{"compound": "Mg-Pd-Al compound Mg3Pd4Al2", "space_group": "P-3m1", "method": "DFT-r2SCAN", "intraband plasma frequency [eV]": 6.78, "square root of the mean-square Fermi velocity [×10⁵ m/s]": 8.80, "product of resistivity and mean free path [×10⁻¹⁶ Ω m²]": 9.73, "lowest free-carrier plasma energy [eV]": 5.89, "largest principal value of ωp [eV]": 7.18, "resistivity–mean free path product along the best axis [×10⁻¹⁶ Ω m²]": 8.85}
{"compound": "Pa-Ru compound PaRu3", "space_group": "Pm-3m", "method": "DFT-r2SCAN", "intraband plasma frequency [eV]": 6.67, "square root of the mean-square Fermi velocity [×10⁵ m/s]": 5.24, "product of resistivity and mean free path [×10⁻¹⁶ Ω m²]": 6.15}
{"compound": "barium iron platinum oxide Ba2FePtO6", "space_group": "Fm-3m", "method": "r²SCAN+U", "intraband plasma frequency [eV]": 1.91, "square root of the mean-square Fermi velocity [×10⁵ m/s]": 2.37, "product of resistivity and mean free path [×10⁻¹⁶ Ω m²]": 32.9, "degree of transport spin polarisation [%]": -100}
{"compound": "Sc8P4Se3", "space_group": "C2/m", "method": "DFT-r2SCAN", "intraband plasma frequency [eV]": 2.79, "square root of the mean-square Fermi velocity [×10⁵ m/s]": 3.52, "product of resistivity and mean free path [×10⁻¹⁶ Ω m²]": 25.3, "lowest free-carrier plasma energy [eV]": 2.55, "largest principal value of ωp [eV]": 2.98, "resistivity–mean free path product along the best axis [×10⁻¹⁶ Ω m²]": 22.5}
{"compound": "Mg-Au compound MgAu5", "space_group": "P-62m", "method": "DFT-r2SCAN", "intraband plasma frequency [eV]": 7.58, "square root of the mean-square Fermi velocity [×10⁵ m/s]": 12.0, "product of resistivity and mean free path [×10⁻¹⁶ Ω m²]": 10.6, "lowest free-carrier plasma energy [eV]": 7.23, "largest principal value of ωp [eV]": 8.24, "resistivity–mean free path product along the best axis [×10⁻¹⁶ Ω m²]": 9.23}
{"compound": "Pd-Pt-Ag compound Pd5PtAg6", "space_group": "Immm", "method": "DFT-r2SCAN", "intraband plasma frequency [eV]": 5.88, "square root of the mean-square Fermi velocity [×10⁵ m/s]": 7.79, "product of resistivity and mean free path [×10⁻¹⁶ Ω m²]": 12.1, "lowest free-carrier plasma energy [eV]": 5.47, "largest principal value of ωp [eV]": 6.21, "resistivity–mean free path product along the best axis [×10⁻¹⁶ Ω m²]": 10.2}
{"compound": "Nb-V-Mo compound Nb3V2Mo", "space_group": "Cmmm", "method": "DFT-r2SCAN", "intraband plasma frequency [eV]": 2.88, "square root of the mean-square Fermi velocity [×10⁵ m/s]": 2.43, "product of resistivity and mean free path [×10⁻¹⁶ Ω m²]": 16.7, "lowest free-carrier plasma energy [eV]": 2.59, "largest principal value of ωp [eV]": 3.39, "resistivity–mean free path product along the best axis [×10⁻¹⁶ Ω m²]": 13.0}
{"compound": "Sr-Zn-Ga compound Sr3ZnGa", "space_group": "Cmcm", "method": "r²SCAN+rVV10", "intraband plasma frequency [eV]": 2.58, "square root of the mean-square Fermi velocity [×10⁵ m/s]": 3.60, "product of resistivity and mean free path [×10⁻¹⁶ Ω m²]": 31.1, "lowest free-carrier plasma energy [eV]": 2.37, "largest principal value of ωp [eV]": 2.95, "resistivity–mean free path product along the best axis [×10⁻¹⁶ Ω m²]": 27.9}
{"compound": "KSbO3-type Bi3Ru3O11", "method": "DFT-r2SCAN", "intraband plasma frequency [eV]": 0.79, "square root of the mean-square Fermi velocity [×10⁵ m/s]": 1.14, "product of resistivity and mean free path [×10⁻¹⁶ Ω m²]": 102, "degree of transport spin polarisation [%]": 36}
{"compound": "Ca-Pd-Bi compound Ca2Pd9Bi", "space_group": "P4/mmm", "method": "DFT-r2SCAN", "intraband plasma frequency [eV]": 3.11, "square root of the mean-square Fermi velocity [×10⁵ m/s]": 3.15, "product of resistivity and mean free path [×10⁻¹⁶ Ω m²]": 18.5, "lowest free-carrier plasma energy [eV]": 2.88, "largest principal value of ωp [eV]": 3.21, "resistivity–mean free path product along the best axis [×10⁻¹⁶ Ω m²]": 17.7}
{"compound": "Ni-Cu-Zn compound NiCu5Zn", "space_group": "Cm", "method": "DFT-r2SCAN", "intraband plasma frequency [eV]": 7.22, "square root of the mean-square Fermi velocity [×10⁵ m/s]": 7.91, "product of resistivity and mean free path [×10⁻¹⁶ Ω m²]": 7.62, "lowest free-carrier plasma energy [eV]": 7.15, "largest principal value of ωp [eV]": 7.32, "resistivity–mean free path product along the best axis [×10⁻¹⁶ Ω m²]": 7.28}
{"compound": "scandium zirconium gallium carbide Sc2ZrGaC", "space_group": "P4/mmm", "method": "DFT-r2SCAN", "intraband plasma frequency [eV]": 3.19, "square root of the mean-square Fermi velocity [×10⁵ m/s]": 4.31, "product of resistivity and mean free path [×10⁻¹⁶ Ω m²]": 21.0, "lowest free-carrier plasma energy [eV]": 2.91, "largest principal value of ωp [eV]": 3.68, "resistivity–mean free path product along the best axis [×10⁻¹⁶ Ω m²]": 16.3}